DFT results

GeMg$_4$SeTe$_4$ (I4/mmm) (at 4 GPa) was studied in PBEsol0, where its theoretical band-gap energy equals 1.72 eV.
Ga$_3$ZrHf$_2$ (Cmmm) was studied in HSE06, where its theoretical band-gap energy equals 0.00 eV.